Relaxed structures from a DFT study of interstitial O near the interface of SiO2 on Si(111)

They can include metastable forms and reference structures, such as a clean host or a free molecule. Learned potentials proposed many of the starting structures, and made any amorphous part.

A periodic cell (H6O86Si182, charge -2), relaxed in r2SCAN:
274
Lattice="11.5491 0 0 0 13.3358 0 -0.2515 0.7446 30.4363" pbc="T T T"
Si 11.382 0.328 0.539
Si 9.519 3.646 0.528
Si 7.596 0.212 0.638
Si 3.749 0.425 0.742
Si 1.942 3.493 0.734
Si 0.018 6.911 0.746
Si 3.738 6.951 0.741
Si 1.84 10.296 0.681
Si 9.586 10.287 0.67
Si 5.598 10.362 0.681
Si 5.655 3.606 0.82
Si 7.606 6.863 0.836
Si 7.582 9.183 1.325
Si 1.797 12.557 1.341
Si 7.635 2.478 1.384
Si 11.443 2.522 1.389
Si 1.885 5.742 1.508
Si 9.594 5.816 1.484
Si 3.738 9.179 1.5
Si 11.488 9.155 1.478
Si 9.54 12.504 1.453
Si 5.643 12.557 1.485
Si 5.646 5.828 1.57
Si 3.794 2.519 1.754
Si 7.608 9.173 3.729
Si 1.826 12.52 3.736
Si 7.634 2.482 3.772
Si 11.462 2.513 3.771
Si 9.576 5.817 3.835
Si 3.763 9.171 3.846
Si 11.472 9.157 3.827
Si 5.674 12.515 3.837
Si 9.538 12.499 3.804
Si 1.863 5.791 3.861
Si 5.675 5.834 3.902
Si 3.78 2.499 4.038
Si 1.805 1.373 4.63
Si 9.552 1.387 4.591
Si 7.631 4.707 4.592
Si 11.477 4.701 4.641
Si 1.843 8.034 4.61
Si 5.702 8.075 4.616
Si 9.525 8.057 4.582
Si 3.734 11.408 4.601
Si 7.609 11.381 4.579
Si 11.47 11.394 4.583
Si 5.732 1.379 4.667
Si 3.771 4.73 4.726
Si 7.622 11.371 6.945
Si 11.468 11.383 6.946
Si 1.823 1.363 6.991
Si 5.722 1.369 7.01
Si 9.549 1.379 6.955
Si 3.776 4.72 7.05
Si 7.633 4.714 6.953
Si 11.479 4.708 6.988
Si 1.85 8.039 6.962
Si 5.707 8.063 6.974
Si 9.539 8.05 6.956
Si 3.757 11.39 6.968
Si 1.83 10.261 7.745
Si 7.64 0.248 7.763
Si 3.769 0.271 7.777
Si 11.448 0.253 7.78
Si 1.841 3.588 7.78
Si 5.721 3.601 7.767
Si 9.546 3.599 7.751
Si 7.619 6.936 7.766
Si 11.47 6.939 7.752
Si 3.778 6.951 7.774
Si 5.693 10.284 7.757
Si 9.546 10.271 7.753
Si 3.776 0.266 10.146
Si 1.85 3.587 10.127
Si 5.732 3.597 10.111
Si 9.551 3.6 10.101
Si -0.062 6.935 10.113
Si 3.782 6.934 10.12
Si 7.623 6.935 10.135
Si 1.83 10.247 10.101
Si 5.704 10.274 10.117
Si 9.553 10.269 10.123
Si 7.636 13.58 10.115
Si 11.449 13.582 10.14
Si 3.799 2.513 10.896
Si 7.647 2.464 10.894
Si 11.457 2.481 10.894
Si 1.862 5.809 10.905
Si 5.692 5.807 10.919
Si 9.563 5.826 10.888
Si -0.091 9.143 10.941
Si 3.767 9.158 10.877
Si 7.63 9.166 10.918
Si 1.836 12.462 10.887
Si 5.71 12.487 10.929
Si 9.526 12.476 10.966
Si -0.082 2.478 13.239
Si 3.819 2.535 13.245
Si 7.666 2.455 13.244
Si 9.585 5.825 13.236
Si 3.767 9.148 13.216
Si 1.832 12.44 13.232
Si 1.881 5.798 13.265
Si 5.689 5.791 13.282
Si -0.098 9.126 13.319
Si 7.641 9.164 13.285
Si 5.716 12.484 13.295
Si 9.505 12.479 13.343
Si 1.887 1.365 13.856
Si 7.666 4.69 13.947
Si 5.718 1.396 14.035
Si -0.052 4.695 14.038
Si 1.868 8.016 14.033
Si 5.696 8.04 13.964
Si 3.777 11.356 14.016
Si 9.573 1.378 14.135
Si 9.513 8.004 14.137
Si 11.431 11.363 14.078
Si 3.769 4.72 14.201
Si 7.59 11.35 14.206
Si 1.926 1.335 16.14
Si 7.697 4.649 16.261
Si 5.694 8.034 16.284
Si 5.715 1.404 16.381
Si -0.015 4.706 16.389
Si 1.885 8.008 16.378
Si 3.753 11.338 16.356
Si 11.377 11.347 16.438
Si 9.606 1.395 16.532
Si 9.482 7.931 16.534
Si 7.548 11.325 16.636
Si 3.77 4.723 16.657
Si 1.787 10.245 17.043
Si 3.796 13.572 17.042
Si 0.07 13.605 17.085
Si 1.809 3.433 17.183
Si 5.805 3.634 17.177
Si 7.45 6.78 17.175
Si -0.031 6.922 17.191
Si 7.605 13.639 17.207
Si 9.62 3.671 17.257
Si 3.849 7.046 17.328
Si 5.552 10.146 17.3
Si 9.491 10.145 17.323
H 3.743 13.596 18.522
O 6.91 6.463 18.724
O 1.754 10.216 18.666
O 0.552 13.762 18.658
O 7.409 0.538 18.825
O 1.511 2.966 18.751
O 6.163 3.867 18.778
O 9.736 3.91 18.888
O 4.108 7.451 18.929
O 5.222 9.846 18.908
O 9.55 9.907 18.962
Si 0.173 6.834 19.534
Si 1.189 1.601 19.586
Si 6.571 5.167 19.677
H 1.214 5.852 19.912
Si 4.524 8.725 19.893
O 10.251 6.284 20.037
O 7.962 11.649 20.03
O 0.603 8.303 20.127
Si 1.624 9.579 20.135
Si 9.541 4.82 20.237
Si 8.015 13.255 20.183
O 2.534 1.062 20.284
Si 8.894 10.371 20.376
O 9.527 13.764 20.365
O 7.944 4.906 20.48
O 3.135 9.196 20.576
O 0.1 1.882 20.729
O 5.313 5.369 20.679
O 1.081 10.769 21.048
O 5.535 8.471 21.147
O 7.981 9.227 21.051
O 10.036 10.756 21.414
O 7.181 13.726 21.442
Si 10.609 0.887 21.48
O 10.183 4.158 21.529
O 4.76 1.332 21.55
Si 3.16 1.401 21.74
Si -0.11 11.295 22.004
O -0.178 12.907 21.996
Si 6.716 9.147 22.069
O 2.727 2.905 22.165
Si 5.189 5.484 22.299
Si 6.008 0.824 22.432
O 9.957 1.801 22.644
O 6.311 10.614 22.605
O 6.629 6.091 22.687
O 1.353 6.795 22.696
O 3.923 6.391 22.766
Si 10.438 3.34 22.904
O 2.626 13.704 22.857
O 5.148 4.062 23.056
H 0.71 7.383 23.103
O 0.436 3.372 23.238
O 5.537 12.93 23.327
O 6.587 1.958 23.405
O 0.129 10.647 23.421
O 7.109 8.39 23.461
Si 1.988 3.303 23.569
Si 2.554 6.278 23.665
Si 6.025 11.524 23.92
Si 7.021 6.876 24.034
O 9.708 4.09 24.1
O 2.461 4.735 24.09
Si 6.006 3.247 24.161
Si 2.232 13.926 24.449
O 2.335 2.194 24.676
O 8.407 6.322 24.668
O 0.794 13.347 24.728
O 7.246 4.035 24.79
O 4.819 10.957 24.818
Si 0.685 10.54 24.941
O 7.327 11.732 24.863
O 2.293 10.808 24.966
Si 8.659 4.751 25.101
O 5.783 6.612 25.069
O 2.442 7.068 25.079
O 0.623 8.929 25.225
H 9.84 13.003 25.258
O 3.379 13.185 25.332
O 5.02 2.877 25.378
Si 3.53 11.598 25.589
O -0.148 11.394 25.939
Si 11.152 13.165 25.948
Si 1.504 7.916 26.097
O 10.909 1.554 26.21
Si 7.564 11.983 26.453
O 9.105 4.641 26.636
Si 5.76 6.272 26.663
Si 5.101 3.271 26.948
O 8.92 11.26 26.924
O 7.516 13.545 26.85
O 5.859 4.711 27.044
O 0.392 7.117 26.996
O 7.06 7.072 27.154
O 2.509 8.594 27.183
O 3.759 11.389 27.185
O 4.399 6.79 27.33
O 6.372 11.257 27.26
O 3.656 3.405 27.614
O 0.051 13.179 27.553
O 5.91 2.123 27.728
Si -0.073 1.541 27.775
O 10.671 9.357 27.836
O 1.548 1.879 27.932
O 8.469 2.447 27.857
Si 9.485 3.701 27.929
Si 7.316 1.366 27.957
O 10.984 3.225 28.025
Si 3.778 8.087 28.041
Si 5.033 10.83 28.002
O 9.495 7.039 28.097
Si 10.938 7.77 28.088
O 4.923 9.218 28.097
Si 9.361 10.279 28.104
Si 8.003 7.627 28.307
O 8.121 9.234 28.33
Si 2.648 2.713 28.672
O 9.116 4.501 29.336
O 7.289 0.723 29.45
O 10.894 1.223 29.411
O 3.349 7.69 29.543
O 9.505 11.118 29.479
O 5.077 11.383 29.518
O 3.516 1.673 29.615
O 2.052 3.936 29.598
O 0.026 7.583 29.562
H 1.598 10.948 29.63
O 7.285 7.196 29.681
H 5.241 4.379 29.778

A periodic cell (H6O86Si182, charge -2), relaxed in r2SCAN:
274
Lattice="11.5491 0 0 0 13.3358 0 -0.2515 0.7446 30.4363" pbc="T T T"
Si 11.367 0.271 0.314
Si 9.625 3.566 0.469
Si 7.617 0.173 0.602
Si 3.675 0.366 0.722
Si 1.951 3.448 0.729
Si 0.036 6.898 0.728
Si 9.583 10.246 0.669
Si 1.872 10.318 0.747
Si 5.603 10.328 0.705
Si 5.698 3.565 0.796
Si 7.63 6.835 0.838
Si 3.772 6.936 0.75
Si 7.696 2.444 1.325
Si 7.592 9.148 1.344
Si 11.496 2.41 1.391
Si 9.623 5.754 1.431
Si 9.579 12.473 1.386
Si 5.633 12.552 1.43
Si 1.906 5.711 1.468
Si 11.511 9.138 1.465
Si 3.748 9.151 1.534
Si 1.744 12.553 1.458
Si 5.674 5.785 1.556
Si 3.828 2.474 1.706
Si 7.683 2.454 3.727
Si 7.638 9.147 3.74
Si 9.595 12.471 3.75
Si 11.516 2.467 3.765
Si 1.893 5.766 3.831
Si 9.612 5.782 3.793
Si 11.497 9.136 3.817
Si 1.902 12.471 3.801
Si 5.707 12.491 3.798
Si 5.709 5.802 3.89
Si 3.798 9.144 3.872
Si 3.813 2.467 3.999
Si 7.655 11.372 4.545
Si 1.855 1.337 4.642
Si 5.773 1.356 4.628
Si 9.593 1.353 4.562
Si -0.038 4.665 4.614
Si 7.67 4.674 4.565
Si 1.866 8.005 4.599
Si 5.735 8.04 4.617
Si 9.559 8.021 4.566
Si -0.038 11.37 4.582
Si 3.8 11.375 4.641
Si 3.799 4.699 4.698
Si 9.578 1.352 6.932
Si 7.664 4.689 6.931
Si 9.566 8.024 6.943
Si -0.057 11.357 6.941
Si 7.654 11.354 6.921
Si 1.86 1.348 6.995
Si 5.753 1.349 6.979
Si -0.043 4.689 6.966
Si 3.801 4.698 7.028
Si 1.873 8.016 6.953
Si 5.737 8.036 6.975
Si 3.809 11.36 6.992
Si 7.666 0.229 7.746
Si 5.748 3.579 7.743
Si 9.575 3.574 7.73
Si -0.054 6.916 7.745
Si 1.861 10.24 7.735
Si 9.57 10.248 7.742
Si 11.478 0.232 7.765
Si 3.806 0.252 7.771
Si 1.867 3.575 7.775
Si 3.801 6.927 7.763
Si 7.649 6.908 7.755
Si 5.738 10.257 7.765
Si 3.802 0.253 10.139
Si 1.87 3.582 10.122
Si 5.751 3.582 10.092
Si 9.573 3.585 10.084
Si -0.042 6.92 10.106
Si 3.801 6.919 10.111
Si 7.647 6.916 10.126
Si 1.852 10.231 10.091
Si 5.735 10.254 10.122
Si 9.572 10.251 10.114
Si -0.078 13.569 10.126
Si 7.654 13.565 10.101
Si -0.07 2.468 10.882
Si 3.819 2.502 10.884
Si 7.666 2.451 10.877
Si 1.882 5.803 10.91
Si 5.711 5.792 10.906
Si 9.585 5.81 10.881
Si -0.069 9.128 10.934
Si 3.789 9.145 10.872
Si 7.656 9.145 10.918
Si 1.857 12.448 10.874
Si 5.73 12.471 10.926
Si 9.545 12.463 10.95
Si 7.678 2.449 13.228
Si -0.068 2.473 13.227
Si 3.83 2.53 13.233
Si 9.601 5.817 13.232
Si 3.78 9.143 13.214
Si 1.843 12.432 13.221
Si 1.894 5.803 13.274
Si 5.702 5.784 13.269
Si -0.084 9.119 13.314
Si 7.657 9.152 13.281
Si 5.724 12.474 13.294
Si 9.516 12.473 13.327
Si 1.899 1.357 13.847
Si 7.678 4.683 13.936
Si 5.729 1.392 14.02
Si -0.037 4.688 14.034
Si 5.709 8.032 13.957
Si 3.781 11.35 14.022
Si 9.584 1.374 14.118
Si 1.881 8.024 14.053
Si 9.528 7.998 14.136
Si -0.11 11.358 14.066
Si 3.782 4.715 14.193
Si 7.604 11.341 14.193
Si 1.93 1.333 16.132
Si 7.7 4.652 16.25
Si 5.699 8.034 16.277
Si 5.719 1.406 16.364
Si -0.007 4.699 16.387
Si 1.891 8.03 16.409
Si 3.744 11.34 16.369
Si 11.371 11.349 16.425
Si 9.607 1.4 16.516
Si 9.488 7.934 16.534
Si 3.778 4.722 16.649
Si 7.554 11.321 16.62
Si 3.802 13.579 17.041
Si 1.768 10.272 17.093
Si 0.067 13.606 17.072
Si 1.821 3.429 17.178
Si 5.812 3.633 17.169
Si 9.619 3.675 17.246
Si 7.457 6.782 17.168
Si -0.026 6.919 17.183
Si 7.608 13.636 17.178
Si 3.856 7.046 17.325
Si 9.49 10.147 17.329
Si 5.554 10.151 17.284
H 3.751 13.619 18.523
O 6.921 6.459 18.721
O 1.649 10.323 18.725
O 0.533 13.761 18.655
O 7.403 0.529 18.8
O 1.539 2.954 18.753
O 6.166 3.861 18.776
O 9.724 3.919 18.884
O 4.125 7.45 18.93
O 5.224 9.859 18.898
O 9.541 9.924 18.979
Si 0.151 6.845 19.517
Si 1.175 1.599 19.575
Si 6.566 5.165 19.666
H 1.185 5.867 19.93
Si 4.516 8.742 19.872
O 10.224 6.304 20.027
O 0.573 8.318 20.113
O 7.944 11.654 20.06
Si 9.524 4.837 20.22
Si 1.591 9.592 20.157
Si 7.991 13.262 20.165
O 2.484 1.028 20.325
Si 8.882 10.378 20.389
O 9.505 13.764 20.362
O 7.93 4.902 20.492
O 3.115 9.208 20.534
O 0.074 1.907 20.708
O 5.297 5.376 20.658
O 5.508 8.519 21.15
O 7.97 9.245 21.087
O 1.084 10.696 21.208
O 10.025 10.762 21.441
O 7.139 13.758 21.404
Si 10.59 0.909 21.455
O 10.192 4.19 21.515
O 4.709 1.355 21.576
Si 3.112 1.424 21.758
Si -0.141 11.32 22.044
O 11.366 12.935 21.988
O 2.673 2.938 22.143
Si 6.68 9.192 22.075
Si 5.155 5.533 22.27
Si 6 0.888 22.414
O 9.934 1.816 22.627
O 1.34 6.906 22.627
O 6.291 10.678 22.592
O 6.588 6.152 22.66
O 3.891 6.461 22.714
Si 10.404 3.364 22.882
O 2.578 13.765 22.925
H 0.61 7.366 23.049
O 5.082 4.131 23.063
O 6.603 2.062 23.32
O 0.391 3.354 23.283
O 5.569 13.02 23.367
Si 1.96 3.375 23.544
O 7.025 8.446 23.486
Si 2.523 6.367 23.605
O 0.003 10.828 23.555
Si 6.036 11.587 23.91
O 2.392 4.826 24.023
Si 6.969 6.916 24.023
Si 5.977 3.303 24.131
O 9.654 4.088 24.084
Si 2.24 0.723 24.509
O 8.389 6.383 24.602
O 2.369 2.32 24.688
O 7.198 4.117 24.76
O 4.814 11.05 24.809
O 0.734 13.638 24.843
O 2.296 10.91 24.931
O 7.343 11.747 24.856
H 9.88 13.075 24.946
O 2.406 7.141 25.026
Si 0.72 10.582 24.976
Si 8.619 4.819 25.064
O 5.75 6.6 25.064
O 5.016 2.833 25.33
O 0.619 9.007 25.271
O 3.323 13.259 25.404
Si 3.543 11.667 25.605
Si 11.081 13.049 25.786
Si 1.493 7.933 26.106
O 0.005 11.503 26.075
Si 7.557 12.015 26.451
O 9.069 4.743 26.592
Si 5.718 6.209 26.654
O 7.556 13.587 26.796
Si 5.025 3.197 26.918
O 8.943 11.304 26.887
O 5.775 4.643 27.017
O 0.359 7.132 26.957
O 7.042 6.956 27.153
O 2.5 8.591 27.188
O 3.757 11.407 27.186
O 10.838 13.809 27.152
O 4.363 6.758 27.311
O 6.363 11.321 27.264
O 10.816 3.031 27.496
O 3.572 3.337 27.557
O 5.761 1.99 27.686
O 8.204 2.628 27.715
O 1.402 1.976 27.796
Si 9.412 3.693 27.823
O 10.63 9.363 27.769
Si 7.242 1.385 27.921
Si 3.795 8.081 28.024
O 4.95 9.204 27.954
Si 5.037 10.817 27.994
O 9.477 7.053 28.094
Si 10.915 7.782 28.074
Si 9.301 10.254 28.063
O 8.051 9.217 28.155
Si -0.169 1.578 28.254
Si 7.97 7.606 28.27
Si 2.561 2.663 28.632
O 9.305 4.486 29.26
O 7.301 0.732 29.395
O 10.229 1.837 29.517
O 0.033 7.622 29.527
O 3.415 7.743 29.541
O 9.434 11.047 29.454
O 5.071 11.284 29.524
O 0.502 13.813 29.488
O 3.377 1.593 29.572
O 1.976 3.889 29.562
O 7.269 7.245 29.662
H 1.664 10.972 29.695
H 5.272 4.354 29.752

A periodic cell (H6O86Si182), relaxed in r2SCAN:
274
Lattice="11.5491 0 0 0 13.3358 0 -0.2515 0.7446 30.4363" pbc="T T T"
Si 9.563 3.6 0.544
Si 7.647 0.206 0.663
Si 11.467 0.275 0.696
Si 1.981 3.444 0.747
Si 0.068 6.901 0.707
Si 1.908 10.271 0.695
Si 9.634 10.257 0.679
Si 3.811 0.379 0.781
Si 5.7 3.591 0.825
Si 3.79 6.909 0.76
Si 5.784 10.317 0.806
Si 7.638 6.837 0.872
Si 7.672 2.46 1.409
Si 11.482 2.499 1.439
Si 1.88 12.509 1.426
Si 1.917 5.712 1.494
Si 9.646 5.791 1.451
Si -0.002 9.134 1.475
Si 7.698 9.127 1.467
Si 3.829 9.158 1.468
Si 5.711 12.531 1.534
Si 9.572 12.466 1.485
Si 5.688 5.798 1.611
Si 3.846 2.489 1.756
Si 7.67 2.468 3.797
Si 11.493 2.487 3.818
Si 9.614 5.793 3.821
Si 7.68 9.137 3.833
Si 11.515 9.136 3.832
Si 3.819 9.151 3.831
Si 1.876 12.49 3.804
Si 9.575 12.473 3.839
Si 1.89 5.768 3.855
Si 5.71 5.81 3.935
Si 5.72 12.503 3.882
Si 3.815 2.481 4.045
Si 9.578 1.362 4.616
Si 7.671 4.692 4.606
Si 11.508 4.687 4.649
Si 1.892 8.016 4.599
Si 9.593 8.018 4.624
Si 5.739 8.05 4.642
Si 3.787 11.374 4.629
Si 7.65 11.361 4.624
Si 11.506 11.365 4.609
Si 1.846 1.354 4.656
Si 5.767 1.369 4.691
Si 3.795 4.712 4.734
Si 1.85 1.351 7.014
Si 5.746 1.361 7.03
Si 9.572 1.362 6.978
Si -0.047 4.695 6.998
Si 7.663 4.7 6.966
Si 1.882 8.024 6.96
Si 5.729 8.046 6.996
Si 9.581 8.024 6.988
Si -0.054 11.363 6.969
Si 3.788 11.369 6.992
Si 7.651 11.359 6.983
Si 3.796 4.706 7.059
Si 7.66 0.237 7.785
Si 11.473 0.237 7.79
Si 3.794 0.256 7.787
Si 1.863 3.579 7.793
Si 5.743 3.594 7.774
Si 9.571 3.585 7.761
Si -0.04 6.922 7.77
Si 3.8 6.936 7.786
Si 7.646 6.921 7.775
Si 1.858 10.242 7.756
Si 5.718 10.265 7.779
Si 9.575 10.251 7.773
Si 1.861 3.586 10.139
Si 5.743 3.592 10.117
Si 9.565 3.591 10.108
Si -0.042 6.924 10.128
Si 3.793 6.926 10.132
Si 7.636 6.925 10.141
Si 1.844 10.235 10.111
Si 5.715 10.263 10.136
Si 9.569 10.256 10.139
Si 7.643 13.572 10.134
Si 11.463 13.572 10.148
Si 3.788 0.257 10.153
Si -0.078 2.472 10.894
Si 3.809 2.506 10.893
Si 7.656 2.46 10.896
Si 1.876 5.807 10.927
Si 5.703 5.801 10.923
Si 9.574 5.818 10.884
Si 3.777 9.149 10.892
Si 7.641 9.155 10.924
Si 1.848 12.451 10.889
Si 5.713 12.477 10.939
Si -0.075 9.132 10.952
Si 9.537 12.468 10.968
Si -0.077 2.476 13.235
Si 3.817 2.535 13.24
Si 7.665 2.456 13.242
Si 9.581 5.821 13.229
Si 3.765 9.146 13.232
Si 1.833 12.436 13.234
Si 1.88 5.809 13.287
Si 5.689 5.789 13.284
Si -0.096 9.122 13.328
Si 7.638 9.16 13.286
Si 5.702 12.479 13.303
Si 9.504 12.477 13.341
Si 1.889 1.361 13.853
Si 7.663 4.688 13.947
Si 5.714 1.397 14.021
Si -0.058 4.696 14.022
Si 5.696 8.036 13.966
Si 3.765 11.35 14.038
Si 9.574 1.379 14.117
Si 1.866 8.029 14.069
Si 9.509 7.998 14.127
Si 11.431 11.363 14.069
Si 3.767 4.718 14.196
Si 7.582 11.35 14.19
Si 1.921 1.339 16.138
Si 7.679 4.651 16.262
Si 5.679 8.033 16.284
Si 5.701 1.409 16.36
Si -0.04 4.711 16.366
Si 1.869 8.035 16.426
Si 3.722 11.336 16.386
Si 11.36 11.354 16.423
Si 9.599 1.403 16.506
Si 9.46 7.93 16.517
Si 3.755 4.724 16.645
Si 7.523 11.334 16.609
Si 3.792 13.576 17.041
Si 1.745 10.274 17.12
Si 0.055 13.611 17.065
Si 1.783 3.451 17.152
Si 5.783 3.632 17.167
Si 9.603 3.67 17.243
Si 7.432 6.78 17.178
Si -0.056 6.922 17.173
Si 7.597 13.651 17.163
Si 3.834 7.041 17.323
Si 5.536 10.147 17.293
Si 9.462 10.153 17.267
H 3.762 13.608 18.52
O 0.526 13.778 18.649
O 1.442 3.013 18.725
O 6.898 6.454 18.733
O 7.414 0.575 18.785
O 6.122 3.859 18.777
O 1.614 10.331 18.753
O 9.72 3.895 18.885
O 4.112 7.426 18.931
O 5.215 9.84 18.907
O 9.495 9.918 18.911
Si 1.16 1.639 19.54
Si 0.128 6.825 19.504
Si 6.542 5.154 19.669
H 1.163 5.847 19.912
Si 4.502 8.717 19.87
O 10.206 6.282 20.031
O 7.893 11.669 20.001
O 0.551 8.295 20.103
Si 8 13.274 20.132
O 2.539 1.147 20.221
Si 9.504 4.817 20.213
Si 1.572 9.564 20.168
Si 8.828 10.384 20.302
O 9.529 13.732 20.338
O 7.911 4.875 20.481
O 3.101 9.185 20.532
O 0.101 1.881 20.73
O 5.291 5.352 20.692
O 7.94 9.237 21.003
O 5.492 8.477 21.152
O 1.06 10.628 21.264
O 9.978 10.783 21.33
Si 10.605 0.872 21.441
O 7.185 13.792 21.393
O 4.764 1.451 21.514
O 10.152 4.173 21.527
Si 3.163 1.534 21.649
Si 6.689 9.163 22.029
Si 11.339 11.277 22.002
O 11.366 12.892 21.986
O 2.713 3.038 22.073
Si 5.179 5.518 22.3
Si 6.015 0.908 22.367
O 9.947 1.777 22.622
O 1.421 7.011 22.595
O 6.296 10.642 22.562
O 6.638 6.093 22.672
O 3.944 6.474 22.77
O 2.612 13.851 22.79
Si 10.412 3.325 22.863
H 0.647 7.429 22.977
O 5.086 4.129 23.129
O 0.408 3.335 23.237
O 5.534 13.005 23.259
O 6.601 2.031 23.354
O 7.111 8.418 23.425
Si 1.977 3.429 23.472
O 11.308 10.742 23.518
Si 2.544 6.419 23.605
Si 6.016 11.591 23.836
O 2.341 4.879 24.002
Si 7.038 6.905 23.995
O 9.695 4.012 24.123
Si 5.994 3.278 24.16
Si 2.261 0.78 24.357
O 2.197 10.972 24.476
O 2.416 2.364 24.612
O 8.437 6.338 24.616
O 4.776 11.059 24.73
O 0.733 13.722 24.654
O 7.225 4.075 24.807
Si 0.662 10.59 24.836
O 7.312 11.784 24.803
H 9.862 13.119 24.87
O 5.815 6.651 25.046
O 2.395 7.164 25.046
Si 8.65 4.773 25.06
O 0.642 9.06 25.297
Si 3.398 11.649 25.307
O 3.294 13.259 25.261
O 5.065 2.813 25.394
Si 11.125 13.101 25.605
O 0.068 11.586 25.961
Si 1.455 7.934 26.114
Si 7.493 11.958 26.409
O 9.102 4.667 26.612
Si 5.745 6.304 26.631
O 3.104 11.126 26.845
Si 5.098 3.265 26.946
O 0.267 7.136 26.907
O 8.905 11.313 26.89
O 7.41 13.505 26.863
O 5.768 4.74 27.021
O 10.962 13.949 26.959
O 6.296 11.132 27.087
O 7.072 7.025 27.162
O 4.404 6.896 27.259
O 2.395 8.521 27.284
O 3.63 3.316 27.59
O 8.511 2.373 27.711
O 5.937 2.182 27.789
O 10.949 3.146 27.789
O 10.603 9.384 27.774
O 1.578 1.754 27.93
Si 9.427 3.687 27.864
O 3.866 11.861 27.864
Si 7.304 1.353 27.96
Si -0.022 1.65 28.044
Si 10.897 7.801 28.073
Si 3.729 8.095 28.079
Si 9.288 10.288 28.084
O 9.463 7.061 28.178
O 4.763 9.32 28.176
Si 5.163 10.869 28.177
Si 7.961 7.641 28.323
O 8.046 9.254 28.252
Si 2.702 2.62 28.701
O 9.201 4.378 29.319
O 7.371 0.762 29.459
O 11.086 1.083 29.491
O 0.065 7.641 29.508
O 9.461 11.106 29.464
O 3.545 1.574 29.62
O 1.997 3.797 29.587
O 3.398 7.578 29.56
H 1.64 10.977 29.64
O 5.681 11.317 29.618
O 7.231 7.261 29.696
H 5.287 4.37 29.78
